DFT results

tetragonal LaMg₈Ir₄ (I4/mmm, tetragonal) by r2SCAN meta-GGA -> zz component of the La electric-field-gradient tensor in its principal axis system 4.17 ×10²¹ V/m², EFG asymmetry (La) 0.00, magnitude of e²qQ/h at the La site 20.8 MHz, highest La NQR frequency 4.45 MHz